DFT results

amorphous InGaZnO4 (cooled at 270 K/ps), O atom (of a hydroxyl; neighbours Ga at 1.85 Å (which has 4 O), In at 2.21 Å (5 O); H at 0.967 Å; 0.97 Å from the defect) at interstitial H (charge +1; as a hydroxyl; nearest metals Ga at 2.5 Å, In at 2.7 Å, Zn at 3.0 Å, In at 3.2 Å and Ga at 3.6 Å); LAK with a full core hole on r²SCAN geometries (remark: such values missed their lab check; a learned potential made the glass); O K-edge XAS onset shift vs. the same atom in the defect-free structure 2.51 eV; O K-edge absorption centroid shift relative to the same atom without the defect 0.97 eV